Simulation summary

## In6As5N (P31m), +0.5% equibiaxial strain in (10-10)
r2SCAN meta-GGA results
energy relative to the unstrained cell: 0.439 meV/atom
mean in-plane stress, positive in tension: 0.574 GPa